When CaMgSeS in Amm2 (-3.6% uniaxial strain along [010]) is calculated with HSE06+BSE, the binding energy of the lowest direct exciton is 0.458 eV and the refractive index at 589 nm with excitons is 2.446.

We ran GGA-PBEsol on YAgOSe in P4/nmm, no. 129 (remark: without LO-TO splitting) and found that its highest zone-center phonon is 500 cm-1.

We ran HSEsol on Ca2Y2AgAuTe6 in Amm2, no. 38 (+2% equibiaxial strain in (001)) and found that its calculated band gap is 1.38 eV.

When RePt2 intermetallic in Cmcm, no. 63 is calculated with r²SCAN, the density is 21.38 g/cm³, the mean distance to the nearest neighbour is 2.685 Å, the lattice constant a is 8.252 Å, the lattice constant b is 4.789 Å, the lattice constant c is 4.530 Å and the mean distance from the Pt site to its 12 nearest neighbours is 2.770 Å.

We ran rVV10 on Ti4AuSnC2 in P-6m2 and found that its volume is 14.8 Å³/atom.

When In3P2Sb in Imm2 (on the lattice of In3P2As) is calculated with GGA-PBEsol, the calculated smallest direct gap is 0.244 eV.

We ran r2SCAN+rVV10 on BaSrCu in I4mm and found that its volume is 36.7 Å³/atom.

When SrClBr in R-3m is calculated with optB88-vdW, the lowest optical phonon at the zone centre (negative if imaginary) is 59.62 cm⁻¹.

When MgZr3Cu2NiAl2 in Amm2, no. 38 is calculated with AM05, the volume is 16.5 Å³/atom.

We ran PET-OMAD-S (machine-learned potential) on TiNbGe (titanium niobium germanide) in P-62m, no. 189 and found that its lowest optical phonon at the zone centre (negative if imaginary) is 120.1 cm⁻¹.

We ran r2SCAN+rVV10 on Ti3Sn2S5Se5 in P3m1, no. 156 and found that its formation energy is -1.04 eV/atom.

When Au2In2PbSb (gold indium lead antimonide) in R3m, no. 160 is calculated with r2SCAN-L, the volume is 26.4 Å³/atom.